* SbB4N5 in I-4, at the lattice parameters of AlB4N5: SevenNet-l3i5 (machine-learned potential) elastic constant C44 210.4 GPa, Poisson's ratio ν_H in the Hill approximation 0.335, polycrystalline longitudinal sound velocity 10.62 km s⁻¹, transverse sound velocity v_t of the polycrystalline aggregate 5.289 km s⁻¹, θ_D from the mean sound velocity 933.1 K
* SrMg2Au2Al2 in R-3m: PBEsol N(E) within ~0.2 eV of E_F 0.531 states/eV per atom
* CaIrFeP2 in I-4m2: r²SCAN lowest zone-center optical phonon frequency (negative if imaginary) 145.9 1/cm
* B7N5P2 in R3m, (11-20) biaxial strain, ε = +0.75%: r²SCAN lattice parameter c 48.24 Å, density 3.274 g/cm3, average nearest-neighbor distance ⟨d_NN⟩ 1.615 Å, shortest N–neighbor distance in the first coordination shell 1.562 Å, maximum first-shell bond length around nitrogen 1.683 Å, out-of-plane strain ε_⊥ for the (11-20) orientation -0.319 %
* K2VBr6 in Fm-3m, collinear AFM, moments changing sign from one (001) plane to the next: r²SCAN net magnetization 0.00 μB/atom
* C2H2Cl4 in P2_1/c: evGW0@r²SCAN calculated bandgap energy 9.01 eV
* Mo2Ru3 in P3m1, +0.75% uniaxial strain along [0001]: r²SCAN avg. transverse strain ε_T -0.189 %
* Au9In3Bi2Sb in R3, under 8 GPa: r²SCAN unit-cell parameter a 7.877 Å, lattice parameter c 17.70 Å, density 13.91 g/cm3, average nearest-neighbor distance ⟨d_NN⟩ 2.724 Å, shortest In–neighbor distance in the first coordination shell 2.714 Å, relative volume variation -7.871 %
* C15 LaOs2 in Fd-3m: PBEsol+SOC N(E) within ~0.2 eV of E_F 1.114 states/eV per atom
* gamma''-NbNi3 in I4/mmm: r²SCAN N(E) within ~0.2 eV of E_F 0.393 states/eV per atom, Fermi-surface average of v_F 4.245 10⁵ m/s
* CeMnFeGe2 in I-4m2: LDA maximum site-projected spin moment 2.036 μ_B
* CdInPS in R3m: B3LYP calculated min. direct gap 1.645 eV